{"formula": "layered perovskite Sr2VO4", "case": "(100) surface plane, 5.7 Å film", "xc": "r2SCAN+rVV10", "work function φ [eV]": 2.4}
{"formula": "YZnGa5", "sg": "P4/mmm", "case": "indium substitutional on gallium (11-fold site), 1 in 20", "xc": "HSE06", "energy of substitution [eV]": 0.2}
{"formula": "LuScCF2", "sg": "C2/m", "xc": "BEEF-vdW", "ΘD (elastic) [K]": 371.9}
{"formula": "Ir7Rh", "sg": "Fm-3m", "case": "neutral iridium-site vacancy (next to 12 Ir), 32-atom cell", "xc": "r2SCAN", "DOS near EF (about ±0.4 eV) [states/eV per atom]": 0.966}
{"formula": "AgTlS", "sg": "Pnma", "case": "(010) surface plane, 8.7 Å film", "xc": "PBEsol", "E_vac − E_CBM [eV]": 3.8}
{"formula": "Pd3Au2Al", "sg": "Cmmm", "case": "(010) surface plane, 18.6 Å film", "xc": "PBEsol", "DOS near EF (about ±0.2 eV) [states/eV per atom]": 0.296}
{"formula": "HfTi3Ru2", "sg": "Amm2", "xc": "MS0", "DOS near EF (about ±0.4 eV) [states/eV per atom]": 0.967}
{"formula": "Cd4Hg2Se5Te", "sg": "P3m1", "case": "neutral tellurium-site vacancy, 48-atom cell, from the pure elements", "xc": "HSE06", "remark": "doubtful: it includes the strain energy of another functional's geometry", "defect formation energy [eV]": 2.5}
{"formula": "ZrRu2Sn", "sg": "P4/mmm", "case": "neutral ruthenium-site vacancy, 32-atom cell, from the pure elements", "xc": "PET-OMat-S (machine-learned potential)", "defect formation energy [eV]": 1.1}
{"formula": "W2Co3CuNi2", "sg": "C2", "xc": "r2SCAN", "formation energy per atom [eV atom⁻¹]": 0.2}
{"formula": "HfGeSe", "sg": "P4/nmm", "case": "(100) surface plane, 11.1 Å film", "xc": "HSE06", "remark": "doubtful: the gap is so narrow that the bands may be crossed or inverted", "calculated Eg [eV]": 0.1}
{"formula": "K2MgH4Cr2O10", "sg": "P-1", "case": "chlorine substitutional on oxygen (site 2 of 5), 1 in 20", "xc": "r2SCAN", "net spin magnetic moment per cell [Bohr magnetons]": 1, "maximum local spin moment [Bohr magnetons]": 0.753}
{"formula": "Mg7BeC16", "sg": "Immm", "case": "far pair", "xc": "mBEEF", "calculated largest energy gap near the Fermi level [eV]": 2.939, "calculated occupied-unoccupied gap [eV]": 2.939}
{"formula": "Cd4GeSiO8", "sg": "P2/m", "case": "neutral oxygen-site vacancy (next to 1 Si), 28-atom cell", "xc": "GW (G0W0 from r2SCAN)", "calculated occupied-unoccupied gap [eV]": 0.755}
{"formula": "VCo2Ga", "sg": "Fm-3m", "case": "(110) surface plane, 6.0 Å film", "xc": "LDA", "remark": "doubtful", "maximum local spin moment [Bohr magnetons]": 0.001}
{"formula": "MgHg2Se2S", "sg": "P1", "xc": "PET-MAD-S 1.6 (machine-learned potential)", "Hill-averaged shear modulus GH [GPa]": 14.73, "Young's modulus E in the Hill approximation [GPa]": 40.18, "largest normal-mode wavenumber at the simulation cell's Brillouin-zone center [cm^-1]": 331.6, "mixing energy relative to MgHg2S3 and MgHg2Se3 in the Cm structure [meV atom⁻¹]": 0.380, "VRH Poisson's ratio": 0.363, "longitudinal wave velocity of the polycrystalline aggregate [km s⁻¹]": 3.320}